{"formula": "Sn8PbSi", "sg": "I-4", "xc": "HSE", "calculated band gap Eg [eV]": 0.00}
{"formula": "AlPb3", "sg": "Pm-3m", "xc": "GGA-PBEsol", "max. Γ phonon freq. (computed cell) [cm^-1]": 102.6, "enthalpy of mixing ΔH_mix with respect to pure Fm-3m lead and Fm-3m aluminum [meV per atom]": 176.6}
{"formula": "K2CaIBr3", "sg": "Cm", "case": "+1% strain applied along the [010] axis", "xc": "GGA-PBEsol", "ε(0)": 7.8}
{"formula": "PtAg3", "sg": "Pm-3m", "xc": "r2SCAN+SOC", "cell volume per atom [A^3/atom]": 16.6}
{"formula": "ordered Hf0.75Zr0.25Se2", "sg": "P-3m1", "case": "under 2 GPa", "xc": "HSE", "calculated band gap Eg [eV]": 0.76}
{"formula": "Mo2O3 (molybdenum(III) oxide)", "sg": "R-3c", "xc": "PET-MAD-S 1.6 (machine-learned potential)", "remark": "without LO-TO splitting", "highest optical phonon frequency at Γ [cm^-1]": 661}
{"formula": "ZrMnPt", "sg": "P4/nmm", "xc": "r²SCAN", "remark": "not the ground state", "cell volume per atom [A^3/atom]": 17.8}
{"formula": "CuGa3P2S2", "sg": "P-4m2", "case": "lattice fixed to that of CuIn3P2S2", "xc": "r2SCAN+D3(BJ)-ATM", "remark": "doubtful: the gap is so narrow that the bands may be crossed or inverted", "calculated minimum direct band gap [eV]": 0.069}